DFT results

We ran DFT-r2SCAN on the point defect Ta(i) in PbZrO3 (space group Pbam) (remark: this charge state isn't settled) and found that its nearest-neighbour distance dNN of Ta (neighbour: O), charge +5 is 1.91 angstrom, its nearest-neighbour distance dNN of Ta (neighbour: O), charge +3 is 1.91 angstrom, its nearest-neighbour distance dNN of Ta (neighbour: O), charge -1 is 1.95 angstrom and its nearest-neighbour distance dNN of Ta (neighbour: O), charge -2 is 2.02 angstrom.